SOGGA11 gives AsZr2 (space group I4/mmm, no. 139) (at 16 gigapascals) (remark: without LO-TO splitting) a top zone-centre optical mode of 290 cm-1.